Within DFT-r2SCAN, a Zn atom (bonded to 5 O; 3.45 Å from the defect) at interstitial H (charge +1; as a hydroxyl; nearest metals In at 2.4 Å, In at 2.7 Å, Zn at 2.8 Å, Ga at 2.8 Å and In at 2.9 Å) in amorphous InGaZnO4 (remark: not checked against measurements; a learned potential made the glass; without the cell's charged background, about 0.2 eV higher per unit of positive charge; with the core hole its sign may differ) is found to have an initial-state ΔBE(Zn 1s) vs. the Zn mean in the defect-free film of 0.05 eV and an initial-state chemical shift of the Zn 1s XPS binding energy from the same atom's defect-free value of 0.04 eV.
A Zn atom (bonded to 6 O; 3.29 Å from the defect) at an O vacancy (charge 0; the missing O was bonded to 1 In and 3 Zn; nearest metals Zn at 1.5 Å, Zn at 1.7 Å, Zn at 1.8 Å, In at 2.3 Å and Zn at 3.3 Å) in amorphous In-Ga-Zn oxide (In:Ga:Zn = 1:1:4) was studied in DFT-r2SCAN (remark: not checked against measurements; a learned potential made the glass; with the core hole its sign may differ), where its initial-state ΔBE(Zn 1s) vs. the Zn mean in the defect-free film equals 0.01 eV and its initial-state chemical shift of the Zn 1s XPS binding energy from the same atom's defect-free value equals 0.01 eV.